Compound; System; Method; Remark; Core-level C 1s binding energy (from the Fermi level, calibrated to one measured line) [eV]
Ir(111)-(2×2) with 0.25 ML of O in fcc sites; C atom (bonded to N and 3 C) of intact adsorbed tBuNH2, surface concentration Γ = 0.98 nm⁻²; r²SCAN ΔSCF on r²SCAN+rVV10 geometries; its lab check passed, but had no case like this; 285.81